First-principles data

Q: What does r2SCAN+rVV10 give for a neutral vacancy on the In sublattice in In2TeS4 [I4/m] (indium chemical potential at its upper limit)?
A: The unrelaxed formation energy E_f is 5.18 eV and the ΔM_tot is 1 Bohr magnetons.

Q: What does r2SCAN give for Pb2MoO5(100) surface [C2/m] (terminated by O over Mo, from the bulk band edges)?
A: The electron affinity is 4.4 eV.

Q: What does r2SCAN with HSE06 band edges give for ordered Ga1.5Al0.5O3 [R-3]?
A: The p-type pinning level above the valence band edge is 1.38 eV and the n-type pinning energy below the conduction band minimum is 0.28 eV.

Q: What does HSE06 give for the Ge–Sr complex (Ge_Zr–Sr_Zr) in monoclinic ZrO2 [P21/c]?
A: The pairing energy for Fermi energy at mid-gap (positive means attraction) is 0.63 eV and the pairing energy for Fermi energy at the conduction band edge (positive means attraction) is -0.42 eV.

Task: estimate the r2SCAN with HSE06 band edges result for P substituting for Si in Ba2AgSi3 [Fddd] (16f site at (0.12, 0.47, 0.12)).
Answer: (0/+) charge transition level above the VBM 0.16 eV and (0/+) charge transition level below the CBM 0.01 eV

Task: estimate the r2SCAN result for BaCu(SeO3)2(010) surface [C2/c] (terminated by a half-occupied layer of O over a half-occupied layer of O and 2 O).
Answer: E_surf 0.5 J/m²

Q: What does r2SCAN+rVV10 with HSE06 band edges give for O substituting for Sb in ordered Ga0.5Al0.5Sb [R3m] (site at 0 0 0.12, multiplicity 3, Wyckoff letter a) (remark: further charges may be stable)?
A: The E_ZPL (hole capture, initial charge 0) is 0.56 eV, the relaxation energy for hole capture in charge state 0 is 0.35 eV, the mean phonon energy ħω for hole capture at q = 0 is 14 meV, the lower-bound Huang-Rhys factor for capture of a hole by the defect with charge 0 is 24.1 and the crossing-point barrier for nonradiative multiphonon hole capture by the center in charge state 0 is 0.03 eV.

Q: What does r2SCAN with HSE06 band edges give for a vacancy on the Pt sublattice in pyrochlore Bi2Pt2O7 (atomic chemical potentials pinned by the products of host decomposition) (remark: further charges may be stable)?
A: The E_form at the VBM (q = -4) is 6.59 eV.

Q: What does r2SCAN give for the (001) surface of Ag2PO3F [C2/c] (ending in half a plane of Ag over F)?
A: The E_surf is 0.2 J/m².

Task: estimate the r2SCAN with HSE06 band edges result for Fe substituting for Zn in ordered ZnGe0.5Si0.5P2 [I-4] (multiplicity 2, Wyckoff letter c, fractional position 0, 0.5, 0.25).
Answer: emission linewidth at 300 K for hole capture by the -1 charge state 0.22 eV

Q: What does r2SCAN give for the (100) surface of GdScO3 [Pnma] (ending in 2 O over GdO, from the bulk band edges)?
A: The electron affinity is 1.8 eV.

Q: What does r2SCAN give for ordered Ga0.25Al0.75N [Pmn21]?
A: The hull distance is 2 meV per atom, the cohesive energy (E_coh) is 5.48 eV atom⁻¹ and the theoretical density is 4.03 g/cm³.

Task: estimate the r2SCAN result for trigonal V6C5(10-10) surface (terminated by V4C4 over 2 V and, on the other side, terminated by V2C5 over 4 V).
Answer: mean specific surface energy 3.34 J/m² and mean direction-averaged surface stress (tensile positive) 1.0 N/m

Q: What does r2SCAN give for a neutral vacancy on the O sublattice in YScO3 [Ibca] (16f (0.11, 0.15, 0.87), under oxygen-rich growth conditions)?
A: The defect formation enthalpy ΔHf is 6.9 eV.

Task: estimate the r2SCAN result for B on Si's site next to N on C's site in 4H-SiC [P63mc].
Answer: E(d = 3.61 Å) − E(nearest pair) for q = 0 (lowest found) 0.49 eV and E(d = 3.62 Å) − E(nearest pair) for q = 0 (lowest found) 0.48 eV

Q: What does r2SCAN with HSE06 band edges give for H in an interstitial position in CuScS2 [P3m1] (at the defect's most favorable μ limit)?
A: The defect formation energy at mid-gap is 1.92 eV.